Simulation summary

Hf_Nb substitutional defect in amorphous Ni60Nb40, averaged over sites; DFT-r2SCAN (remark: this method missed its lab check; a learned potential made the glass; only 2 sites gave a value; sites were chosen for an easy hop of the host's atom); ΔE_a vs Nb self-diffusion, vacancy hop (barrier difference − binding): -0.45 eV